Computed values

Mn2AgHg (Fm-3m) was studied in r²SCAN, where its net transport spin polarization along the majority-spin direction equals 0.0 %, its min. plasma freq. over all directions equals 5.70 eV, its ħω_p (largest principal component) equals 5.70 eV, its product of bulk resistivity and electron mean free path equals 10.3 10⁻¹⁶ Ω m², its minimum ρλ over the transport axes equals 10.3 10⁻¹⁶ Ω m² and its resistivity × electron MFP, worst axis equals 10.3 10⁻¹⁶ Ω m².

Within r²SCAN, PdTe (R-3m) is found to have a net transport spin polarization along the majority-spin direction of 0.0 %, a min. plasma freq. over all directions of 5.42 eV, a ħω_p (largest principal component) of 6.95 eV, a product of bulk resistivity and electron mean free path of 10.3 10⁻¹⁶ Ω m², a minimum ρλ over the transport axes of 9.1 10⁻¹⁶ Ω m² and a resistivity × electron MFP, worst axis of 14.1 10⁻¹⁶ Ω m².

Within r²SCAN, NaTc3O9 (P-3m1) is found to have a net transport spin polarization along the majority-spin direction of 0.0 %, a min. plasma freq. over all directions of 5.09 eV, a ħω_p (largest principal component) of 5.42 eV, a product of bulk resistivity and electron mean free path of 12.3 10⁻¹⁶ Ω m², a minimum ρλ over the transport axes of 11.8 10⁻¹⁶ Ω m² and a resistivity × electron MFP, worst axis of 13.3 10⁻¹⁶ Ω m².

Within r²SCAN, FePd2H2 (I4/mmm) is found to have a net transport spin polarization along the majority-spin direction of 0.0 %, a min. plasma freq. over all directions of 2.55 eV, a ħω_p (largest principal component) of 4.70 eV, a product of bulk resistivity and electron mean free path of 14.1 10⁻¹⁶ Ω m², a minimum ρλ over the transport axes of 10.8 10⁻¹⁶ Ω m² and a resistivity × electron MFP, worst axis of 36.1 10⁻¹⁶ Ω m².